Relaxed structures from a DFT study of HfCp(NMe2)3 adsorbed on Ru(0001), with a full layer of H in fcc hollows

They can include metastable forms and reference structures, such as a clean host or a free molecule. Learned potentials proposed many of the starting structures, and made any amorphous part.

A slab (C11H39HfN3Ru64), relaxed in r2SCAN+rVV10 with the first 32 atoms held:
118
Lattice="10.788 0 0 -5.394 9.3427 0 0 0 31" pbc="T T F"
Ru 0 1.557 5
Ru 2.697 1.557 5
Ru 5.394 1.557 5
Ru 8.091 1.557 5
Ru -1.349 3.893 5
Ru 1.349 3.893 5
Ru 4.045 3.893 5
Ru 6.743 3.893 5
Ru -2.697 6.229 5
Ru 0 6.229 5
Ru 2.697 6.229 5
Ru 5.394 6.229 5
Ru -4.045 8.564 5
Ru -1.349 8.564 5
Ru 1.349 8.564 5
Ru 4.045 8.564 5
Ru 1.349 0.779 7.126
Ru 4.045 0.779 7.126
Ru 6.743 0.779 7.126
Ru 9.44 0.779 7.126
Ru 0 3.114 7.126
Ru 2.697 3.114 7.126
Ru 5.394 3.114 7.126
Ru 8.091 3.114 7.126
Ru -1.349 5.45 7.126
Ru 1.349 5.45 7.126
Ru 4.045 5.45 7.126
Ru 6.743 5.45 7.126
Ru -2.697 7.786 7.126
Ru 0 7.786 7.126
Ru 2.697 7.786 7.126
Ru 5.394 7.786 7.126
Ru 0.005 1.556 9.238
Ru 2.7 1.554 9.23
Ru 5.399 1.556 9.23
Ru 8.097 1.554 9.232
Ru -1.343 3.89 9.232
Ru 1.354 3.89 9.231
Ru 4.051 3.89 9.234
Ru 6.747 3.89 9.229
Ru -2.691 6.226 9.232
Ru 0.005 6.225 9.234
Ru 2.703 6.226 9.229
Ru 5.399 6.226 9.228
Ru -4.041 8.562 9.233
Ru -1.343 8.562 9.232
Ru 1.353 8.561 9.233
Ru 4.051 8.562 9.231
Ru 1.359 0.775 11.341
Ru 4.052 0.774 11.336
Ru 6.75 0.774 11.336
Ru 9.447 0.774 11.339
Ru 0.008 3.113 11.344
Ru 2.704 3.11 11.337
Ru 5.402 3.109 11.337
Ru 8.1 3.111 11.334
Ru -1.337 5.447 11.342
Ru 1.355 5.443 11.335
Ru 4.057 5.447 11.336
Ru 6.748 5.445 11.333
Ru -2.689 7.782 11.339
Ru 0.006 7.783 11.337
Ru 2.708 7.781 11.335
Ru 5.4 7.781 11.336
H 5.406 0.007 12.373
H 1.355 2.337 12.377
H 4.056 2.332 12.374
H 6.757 2.323 12.369
H -1.337 2.363 12.365
H -2.688 4.665 12.365
H 0.002 4.668 12.381
H 2.727 4.655 12.362
H 5.404 4.666 12.374
H -4.036 7.005 12.368
H -1.354 6.993 12.369
H 1.373 7.012 12.35
H 4.05 7.005 12.38
H -5.368 9.326 12.367
H -2.682 9.332 12.38
H 2.678 9.317 12.363
H 9.364 0.812 14.049
H 1.593 5.602 14.146
H 0.059 7.423 14.225
H 6.919 3.577 14.382
H -3.193 6.154 14.534
H 0.862 1.432 14.681
H 7.986 1.618 14.803
C 8.988 1.237 14.997
H 1.418 4.221 15.226
C 1.269 5.302 15.155
C -0.276 7.097 15.222
C 7.133 4.117 15.292
H -1.316 7.4 15.337
C 7.481 5.483 15.373
N -0.113 5.673 15.391
N -0.914 2.258 15.497
H 8.916 0.389 15.698
C 0.416 1.689 15.654
H 1.951 5.788 15.871
H 0.332 7.657 15.952
H 0.373 0.761 16.245
H 1.087 2.376 16.173
Hf -1.276 4.181 16.187
C 7.119 3.588 16.607
C -3.103 5.802 16.737
H 6.902 2.566 16.878
H -2.809 6.764 17.13
C 7.456 4.632 17.502
N -0.259 4.006 17.953
H 0.591 5.921 17.984
H -0.992 2.067 18.289
H 7.539 4.549 18.575
C 0.427 5.071 18.649
C -0.473 2.868 18.822
H 1.407 4.737 19.023
H 0.482 2.461 19.189
H -0.143 5.427 19.522
H -1.072 3.131 19.709

A slab (C11H39HfN3Ru64), relaxed in r2SCAN+rVV10 with the first 32 atoms held:
118
Lattice="10.788 0 0 -5.394 9.3427 0 0 0 31" pbc="T T F"
Ru 0 1.557 5
Ru 2.697 1.557 5
Ru 5.394 1.557 5
Ru 8.091 1.557 5
Ru -1.349 3.893 5
Ru 1.349 3.893 5
Ru 4.045 3.893 5
Ru 6.743 3.893 5
Ru -2.697 6.229 5
Ru 0 6.229 5
Ru 2.697 6.229 5
Ru 5.394 6.229 5
Ru -4.045 8.564 5
Ru -1.349 8.564 5
Ru 1.349 8.564 5
Ru 4.045 8.564 5
Ru 1.349 0.779 7.126
Ru 4.045 0.779 7.126
Ru 6.743 0.779 7.126
Ru 9.44 0.779 7.126
Ru 0 3.114 7.126
Ru 2.697 3.114 7.126
Ru 5.394 3.114 7.126
Ru 8.091 3.114 7.126
Ru -1.349 5.45 7.126
Ru 1.349 5.45 7.126
Ru 4.045 5.45 7.126
Ru 6.743 5.45 7.126
Ru -2.697 7.786 7.126
Ru 0 7.786 7.126
Ru 2.697 7.786 7.126
Ru 5.394 7.786 7.126
Ru 0.005 1.555 9.236
Ru 2.702 1.555 9.233
Ru 5.399 1.555 9.231
Ru 8.097 1.554 9.233
Ru -1.343 3.89 9.232
Ru 1.353 3.889 9.232
Ru 4.05 3.889 9.233
Ru 6.747 3.889 9.233
Ru -2.693 6.225 9.23
Ru 0.005 6.225 9.23
Ru 2.702 6.224 9.232
Ru 5.399 6.225 9.229
Ru -4.04 8.562 9.23
Ru -1.344 8.562 9.23
Ru 1.354 8.561 9.232
Ru 4.05 8.561 9.233
Ru 1.359 0.774 11.337
Ru 4.053 0.775 11.337
Ru 6.751 0.773 11.338
Ru 9.444 0.774 11.339
Ru 0.007 3.109 11.345
Ru 2.704 3.11 11.339
Ru 5.401 3.109 11.339
Ru 8.099 3.107 11.338
Ru -1.339 5.444 11.333
Ru 1.353 5.442 11.336
Ru 4.053 5.444 11.338
Ru 6.748 5.447 11.336
Ru -2.691 7.781 11.335
Ru 0.008 7.782 11.335
Ru 2.705 7.782 11.336
Ru 5.402 7.776 11.335
H -1.34 2.345 12.372
H 1.355 2.345 12.37
H 4.051 2.328 12.379
H 6.757 2.33 12.378
H -2.689 4.67 12.36
H 0.006 4.67 12.378
H 2.699 4.667 12.371
H 5.41 4.663 12.375
H -4.034 7.004 12.378
H -1.339 7.008 12.358
H 1.342 7 12.356
H 4.067 7.005 12.368
H -5.381 9.318 12.351
H -2.67 9.325 12.368
H 0.011 9.333 12.375
H 2.695 9.33 12.376
H 9.814 0.727 14.178
H 1.386 0.787 14.161
H 2.714 6.72 14.265
H 8.432 3.961 14.547
H 3.814 4.578 14.505
H -1.029 6.277 14.459
H 1.121 6.992 14.975
C 1.383 1.292 15.14
C 9.809 1.23 15.158
H 8.879 1.791 15.234
H 2.281 1.912 15.179
C 2.097 6.541 15.157
N 0.177 2.078 15.319
C -1.948 4.486 15.399
N 1.993 5.127 15.45
C -1.243 5.708 15.352
C 3.332 4.559 15.495
H 3.32 3.526 15.849
H 9.793 0.427 15.913
H 1.475 0.508 15.908
H 2.582 7.085 15.986
Hf 0.427 3.962 16.129
H 3.978 5.129 16.181
C -1.995 4.059 16.749
C -0.852 6.04 16.673
H -0.284 6.91 16.968
H 8.339 3.151 17.115
C -1.321 5.023 17.538
H 0.364 1.471 17.933
N 1.314 3.34 17.867
H 2.339 5.145 18.183
C 0.919 2.148 18.585
H -1.178 4.98 18.607
C 2.053 4.24 18.725
H 1.797 1.606 18.97
H 2.974 3.768 19.099
H 0.283 2.382 19.455
H 1.468 4.544 19.608
